DFT results

Calculations on the Ag-Cu-Al compound Ag5Cu2Al5 (P3m1) with DFT-LDA yield a volume of 15.0 Å³/atom.